Q: What does HSE06 hybrid DFT give for the (10-10) surface of Rb2LiRhBr6 (space group P-3m1) (12.6 Å film)?
A: The surface energy σ is 0.1 J/m².

Task: estimate the WC result for the (001) surface of KAuS<sub>3</sub> (space group #15) (13.8 Å thin film) (remark: doubtful: it includes the strain energy of another functional's geometry).
Answer: surface energy σ 0.1 J/m²

Task: estimate the r2SCAN meta-GGA result for the (101) surface of Ti<sub>4</sub>Nb<sub>3</sub> (space group #139) (9.7 Å thin film).
Answer: surface energy σ 2.1 J/m²

Task: estimate the r2SCAN+rVV10 result for the (110) surface of ordered ZnSe<sub>0.5</sub>Te<sub>0.5</sub> (space group #122) (10.4 Å thin film).
Answer: surface energy σ 0.5 J/m²